Calculated properties

Crystal, Space group, Case, Theory, Remark, Theoretical VBM–CBM gap [eV], measured
NiLaSi, "I41md, no. 109", -, OFR2, -, 0.00, "band gap = 0 eV (a metal, no gap)"
AlB7P8, "P3m1, no. 156", -, DFT-HSE06, -, 1.39, -
NiZr2P, "Amm2, no. 38", -, DFT (LDA), -, 0.00, -
Cu2LiTlBr4, "I222, no. 23", -, MS2, -, 2.47, -
smithsonite (ZnCO3), R-3c, -, HSE06@PBE, -, 5.84, -
Cu3Ba2S5, "Cmmm, no. 65", "+3% biaxial strain in the (001) plane, other dimensions held", HISS, doubtful: it relaxed to a cell whose proportions differ from the given one's by over 8%, 0.00, -
ordered HgSe0.5Te0.5, "P3m1, no. 156", -, DFT (LDA), -, 0.00, -
BaCaBiSbO6, R3, -, GW (G0W0 from PBE), -, 3.32, -
ordered Sc2Se1.5S0.5Te, "C2, no. 5", "+2% biaxial strain in the (010) plane, other dimensions held", DFT-HSE06, -, 1.69, -
Mo4Si2CN, "P-3m1, no. 164", -, HISS, -, 0.00, -
SnMn2CdO6, "R3, no. 146", on the lattice of ZnMn2SnO6, DFT-HSE06, -, 1.92, -
BiNaSSe, "R3m, no. 160", -, GW (G0W0 from r²SCAN), -, 2.10, -